Simulation summary

[r²SCAN+SOC] Sc3RuPt2 in P-3m1, (10-10) surface, 3.9 Å film: D(E) averaged from about 0.2 eV below to about 0.2 eV above EF = 0.632 states/eV per atom
[DFT-PBEsol] WTi4Ge3(101) in I4/mcm, 4.5 Å film: D(E) averaged from about 0.2 eV below to about 0.2 eV above EF = 1.059 states/eV per atom
[OFR2] In3Ag8(100) in C2/m, 9.0 Å film (remark: doubtful): D(E) averaged from about 0.2 eV below to about 0.2 eV above EF = 0.419 states/eV per atom
[DFT-r2SCAN] Al3AuRu2, film with its surfaces parallel to the (110) planes, about 11 Å thick (on the ordered crystal's own axes): D(E) averaged from about 0.2 eV below to about 0.2 eV above EF = 0.297 states/eV per atom
[DFT-PBEsol] AuNi(001) in P4/nmm, 13.9 Å film: D(E) averaged from about 0.2 eV below to about 0.2 eV above EF = 1.100 states/eV per atom, near-EF spin polarization = -61.87 %, maximum local spin moment = 0.507 μB, orbital magnetic moment of the most magnetic element = 0.054 μB
[HSEsol] Pd7Fe2(010) in Fmmm, 11.3 Å film: D(E) averaged from about 0.2 eV below to about 0.2 eV above EF = 0.338 states/eV per atom, near-EF spin polarization = -36.24 %, maximum local spin moment = 3.820 μB
[DFT-PBEsol] HfZrGe2 in Pmc21, (010) surface, 10.7 Å film: D(E) averaged from about 0.2 eV below to about 0.2 eV above EF = 0.758 states/eV per atom
[HSE12s] GaNbZr(100) in I4/mmm, 5.7 Å film: D(E) averaged from about 0.2 eV below to about 0.2 eV above EF = 0.962 states/eV per atom
[OFR2] MoNbTaP3 in Amm2: D(E) averaged from about 0.2 eV below to about 0.2 eV above EF = 0.311 states/eV per atom
[r²SCAN+rVV10] NiIr(10-10) in R-3m, 6.1 Å film: D(E) averaged from about 0.2 eV below to about 0.2 eV above EF = 1.500 states/eV per atom
[DFT (LDA)] YCaS2 in P4/mmm: D(E) averaged from about 0.2 eV below to about 0.2 eV above EF = 0.292 states/eV per atom, ⟨vF⟩ = 7.839 10⁵ m/s
[HISS+SOC] GaAl5 in P-6m2, (11-20) surface, 7.1 Å film (remark: doubtful): D(E) averaged from about 0.2 eV below to about 0.2 eV above EF = 0.440 states/eV per atom
[BEEF-vdW] Al2Co3Ti5(110) in P4/mmm, 6.1 Å film: D(E) averaged from about 0.2 eV below to about 0.2 eV above EF = 0.957 states/eV per atom, near-EF spin polarization = 0.88 %, maximum local spin moment = 0.277 μB
[DFT-HSE06] Pd3Fe(100) in I4/mmm, 5.8 Å film: D(E) averaged from about 0.2 eV below to about 0.2 eV above EF = 0.345 states/eV per atom, near-EF spin polarization = -29.66 %, maximum local spin moment = 3.821 μB
[DFT-r2SCAN] TaNb2Ru5 in Pbam, (100) surface, 8.1 Å film: D(E) averaged from about 0.2 eV below to about 0.2 eV above EF = 0.751 states/eV per atom
[mBEEF] Ag3Zr2 in P4/nmm: D(E) averaged from about 0.2 eV below to about 0.2 eV above EF = 0.594 states/eV per atom